Calculated properties

Calculations on Ni in an interstitial position in α-gallium mononitride (net charge: +2, number of unpaired electrons: 2) with HSE06 hybrid DFT yield a radial distance R of the 3 nearest N atoms from Ni of 2.06 angstrom, a Ni–N bond-stretching stiffness for each of the 3 N atoms closest to Ni of 5.1 eV/Å², a radial distance R of the 3 nearest Ga atoms from Ni of 2.28 angstrom, a Ni–Ga bond-stretching stiffness for each of the 3 Ga atoms closest to Ni of 9.8 eV/Å², a 4th to 6th shortest Ni–N interatomic distance of 2.36 angstrom and a bond-stretching force constant k between Ni and its 4th through 6th closest N atoms of -0.3 eV/Å².
With ωB97M-V/SMD//B3LYP-D4, we obtain for the INT2 structure on the aqueous-phase pathway for Si–O scission of Si(OH)₃-OSiH₃ (a molecular model of SiO₂) by the HF₂⁻ anion (2 further explicit waters, etchant at 1 mol/L, associative path; at this point: adduct) a Wiberg index of the scissile Si–O bond to the leaving group of 0.40, an IAO charge on the central Si atom of 1.92 e, a leaving-oxygen IAO charge of -0.89 e and a WBI(Si–F, new bond) of 0.51.
With harmonic transition-state theory on rev-vdW-DF2, we obtain for the reaction Al(CH3)2* + MoF6* → Al(CH3)2F* + MoF5* on Mo(111) (remark: this method missed its lab check on barriers) a log10 k_b (s⁻¹ per site, unit coverages) at 300 °C of -9.7.
Calculations on AlH(CH₃)₂Br_ads → AlH(CH₃)₂_ads + Br_ads on aluminum-terminated Al₃Ti(110) with harmonic transition-state theory on rev-vdW-DF2 (remark: this method missed its lab check on barriers) yield a log10(k_f/s⁻¹) at 200 °C of 11.2, a log10(k_f/s⁻¹) at 300 °C of 11.5, a log10(k_f/s⁻¹) at 400 °C of 11.7 and a log10 k_b (s⁻¹ per site, unit coverages) at 300 °C of 11.6.
With r2SCAN meta-GGA, we obtain for an O atom (bonded to 2 In, 1 Ga and 1 Zn; 2.79 Å from the defect) at an O vacancy holding two H (charge +2; as one H on metal and a hydroxyl; the missing O was bonded to 2 In and 2 Zn; nearest metals Zn at 1.7 Å, Zn at 1.9 Å, In at 2.9 Å, In at 3.4 Å and Ga at 3.5 Å) in amorphous InGaZnO4 (cooled at 270 K/ps) (remark: such values missed their lab check; a learned potential made the glass; includes a lasting rearrangement of the glass) a NQCC C_Q for ¹⁷O of 1.98 MHz and a quadrupolar asymmetry of 0.67.
Calculations on H₂S adsorbed on OH-terminated Si(111), with one OH on each top Si atom (associative (non-dissociative) adsorption at 0.87 nm⁻²) with RPBE-D3//r2SCAN+rVV10 (remark: not checked against measurements; an idealized termination) yield an adsorption energy, negative when adsorption is favourable of -0.41 eV.
With HSE06 ΔSCF on r2SCAN+rVV10 geometries, we obtain for an F atom (bonded to 2 Ti of the surface) of reacted MoF6 (split into F5MoO (with O from the slab, on Ti) and F (on Ti)) on hydroxylated anatase TiO₂(001) at a terminal OH coverage of 4.7 nm⁻² (adsorbed at an areal density of 0.78/nm²) (remark: its lab check passed, but had no case like this; the real surface's full reconstruction is left out; other products may be lower) an E_B(F 1s) (adsorbate-free surface E_vac = 0, calibrated to one experimental line) of 690.44 eV.
Calculations on an O vacancy filled by one H in amorphous In-Ga-Zn oxide, In:Ga:Zn atomic ratio 1:3:6 (mean over sites, E_F = E_c, versus ½O₂ and ½H₂) with HSE06 (relaxed in HSE06) (remark: a learned potential made the glass; not checked against measurements) yield a charged-state formation energy (q = +1) of 3.41 eV.
Calculations on a lone Ru adatom on the Mn-alloyed Co(0001) surface, with Mn in 25% of top-layer sites with RPBE (remark: functionals disagree on its spin; the added element's arrangement is assumed) yield a minimum adatom–Co distance in the ground-state adsorption geometry of 2.36 angstrom, an adatom z coordinate at its ground-state site, with the clean surface's topmost atom at z = 0 of 1.44 angstrom, a q_Bader at the most stable adsorption site of -0.25 e and an adatom local spin magnetic moment, magnitude, by Hirshfeld analysis at the energetically most favourable site of 1.90 μB.
With ωB97M-V/C-PCM//B3LYP-D4, we obtain for the aqueous cleavage of the As-O bond of As(OH)2-OAs(OH)2 (a cluster model of the native oxide of a III-V compound of As) by water (3 additional explicit water molecules, pure water, associative mechanism) (remark: this method missed its lab check) a Gibbs energy change ΔG for forming the prereaction complex from the separated reactants at 25 °C of 11.6 kJ mol⁻¹, a free energy of the adduct intermediate relative to the isolated reactants at 25 °C of 80.0 kJ mol⁻¹ and a free energy of the product complex with respect to the isolated reactants at 25 °C of 6.0 kJ mol⁻¹.
Calculations on oxygen vacancy (V_O) close to the interface between amorphous HfO₂ and amorphous In₃GaZn₂O₈ (2.8 Å into the amorphous In3GaZn2O8 from interface 2, total charge +1, reaction: H in the O vacancy → the vacancy + H on a nearby anion) with r2SCAN + harmonic transition-state theory (remark: one path at one site in one model; the products have a lower arrangement; only H's modes are counted; no tunnelling; not checked against measurements) yield a deuterium kinetic isotope effect (k_H/k_D) for the backward reaction at 125 °C of 5.8 and a deuterium kinetic isotope effect (k_H/k_D) for the backward reaction at 400 °C of 2.9.
Calculations on the gas-phase reaction [Zr(nPr)4]2 → 2 Zr(nPr)4 with r2SCAN-D4//PBE0-D3(BJ) (remark: not checked against measurements) yield a reaction enthalpy for dissociation at 298 K of 53.9 kJ mol⁻¹.